With a collision-limit estimate on ωB97M-V//PBE0-D3(BJ) with Lindemann falloff, we obtain for the gas-phase reaction Al(N(CH3)2)2(MeCp) → Al(N(CH3)2)(MeCp) + N(CH3)2 (remark: not checked against measurements) a log10 of an upper bound on the rate constant in s⁻¹ (300 °C, in 100 Pa of N2) of -12.9.
Calculations on the gas-phase reaction Al(EtCp)I2 → AlI2 + EtCp with a collision-limit estimate on PBE0-D3(BJ) with Lindemann falloff (remark: not checked against measurements) yield a log10 of an upper bound on the rate constant in s⁻¹ (300 °C, in 100 Pa of N2) of -8.4.
With a collision-limit estimate on r2SCAN-D4//PBE0-D3(BJ) with Lindemann falloff, we obtain for the gas-phase reaction Al(N(CH3)2)2Cp → Al(N(CH3)2)2 + Cp (remark: not checked against measurements) a log10 of an upper bound on the rate constant in s⁻¹ (300 °C, in 100 Pa of N2) of -7.1.
Calculations on the gas-phase reaction CH2CHNCH2 → CH2CNCH2 + H with a collision-limit estimate on PBE0-D3(BJ) with Lindemann falloff (remark: not checked against measurements) yield a log10 of an upper bound on the rate constant in s⁻¹ (300 °C, in 100 Pa of N2) of -17.0.
With a collision-limit estimate on r2SCAN-D4//PBE0-D3(BJ) with Lindemann falloff, we obtain for the gas-phase reaction CF2CCHCCF → CF2CCCCF + H (remark: not checked against measurements) a log10 of an upper bound on the rate constant in s⁻¹ (300 °C, in 100 Pa of N2) of -11.1.
With a collision-limit estimate on CCSD(T)//PBE0-D3(BJ) with Lindemann falloff, we obtain for the gas-phase reaction cyclo[C(CH2CH3)CH2CH2CHCHCH] → cyclo[C(CH2)CH2CH2CHCHCH] + CH3 (remark: not checked against measurements) a log10 of an upper bound on the rate constant in s⁻¹ (300 °C, in 100 Pa of N2) of -7.1.
Calculations on the gas-phase reaction AlH2(iPr-amd) → AlH2(CH3CH(CH3)NC(CH3)NCHCH3) + CH3 (iPr-amd: N,N'-diisopropylacetamidinate) with a collision-limit estimate on PBE0-D3(BJ) with Lindemann falloff (remark: not checked against measurements; a structure keeps a stray imaginary mode) yield a log10 of an upper bound on the rate constant in s⁻¹ (300 °C, in 100 Pa of N2) of -8.5.
Calculations on the gas-phase reaction NbOCl3 → NbOCl2 + Cl with a collision-limit estimate on PBE0-D3(BJ) with Lindemann falloff (remark: not checked against measurements) yield a log10 of an upper bound on the rate constant in s⁻¹ (300 °C, in 100 Pa of N2) of -23.0.
Calculations on the gas-phase reaction CH3N(CH3)CH2CHNCH3 → CH3N(CH3)CH2CHN + CH3 with a collision-limit estimate on r2SCAN-D4//PBE0-D3(BJ) with Lindemann falloff (remark: not checked against measurements) yield a log10 of an upper bound on the rate constant in s⁻¹ (300 °C, in 100 Pa of N2) of -6.3.
With a collision-limit estimate on r2SCAN-D4//PBE0-D3(BJ) with Lindemann falloff, we obtain for the gas-phase reaction CH3NHCHCH2 → CH2CHNH + CH3 (remark: not checked against measurements) a log10 of an upper bound on the rate constant in s⁻¹ (300 °C, in 100 Pa of N2) of -6.2.
With transition-state theory on r2SCAN-D4//PBE0-D3(BJ) with Lindemann falloff, we obtain for the gas-phase reaction Al(N(CH3)2)2(EtCp) → Al(cyclo[C(CH2CH2)CHCHCHCH])(N(CH3)2) + HN(CH3)2 (remark: the same calculation in ωB97M-V missed its lab check on main-group rates; a bond opens before this saddle, over an unknown barrier) a log10 of an upper bound on the rate constant in s⁻¹ (300 °C, in 100 Pa of N2) of -0.4.
Calculations on the gas-phase reaction BHCl2 → BHCl + Cl with a collision-limit estimate on PBE0-D3(BJ) with Lindemann falloff (remark: not checked against measurements) yield a log10 of an upper bound on the rate constant in s⁻¹ (300 °C, in 100 Pa of N2) of -33.0.
With a collision-limit estimate on r2SCAN-D4//PBE0-D3(BJ) with Lindemann falloff, we obtain for the gas-phase reaction MeCpH → cyclo[C(CH2)CH2CHCHCH] + H (MeCpH: 1-methylcyclopentadiene) (remark: not checked against measurements) a log10 of an upper bound on the rate constant in s⁻¹ (300 °C, in 100 Pa of N2) of -12.0.
Calculations on the gas-phase reaction cyclo[C(CH(CH3)2)CH2CH2C(CH3)CHCH] → cyclo[C(CH(CH3)2)CHCH2C(CH3)CHCH] + H with a collision-limit estimate on ωB97M-V//PBE0-D3(BJ) with Lindemann falloff (remark: not checked against measurements) yield a log10 of an upper bound on the rate constant in s⁻¹ (300 °C, in 100 Pa of N2) of -12.0.
Calculations on the gas-phase reaction CH3CH(CH3)NCH2 → CH3CHCH3 + CH2N with a collision-limit estimate on CCSD(T)//PBE0-D3(BJ) with Lindemann falloff (remark: not checked against measurements) yield a log10 of an upper bound on the rate constant in s⁻¹ (300 °C, in 100 Pa of N2) of -8.1.
Calculations on the gas-phase reaction AlH2F → AlH2 + F with a collision-limit estimate on ωB97M(2)//PBE0-D3(BJ) with Lindemann falloff (remark: not checked against measurements) yield a log10 of an upper bound on the rate constant in s⁻¹ (300 °C, in 100 Pa of N2) of -46.6.